Calculated properties

Crystal	System	Theory	Remark	Orders of magnitude by which uptake on W(110) is faster than on SiO2 at 250 °C
bare W(110) as against amorphous SiO2 with 4.1 × 10¹⁴ OH/cm²	initial uptake of TaCl5 after the inhibitor (dimethylamino)trimethylsilane (100 Pa; a full layer wherever it stays), precursor supplied at 10 Pa	transition-state theory on r2SCAN+rVV10 (no better than guessing on published processes)	this method missed its lab check on sticking probabilities; first steps on ideal surfaces, not a film's selectivity; one patch of a glass that a learned potential made; the slab has a lower form; this approach missed its lab check on selectivity; uptake on W(110) is rough	13.6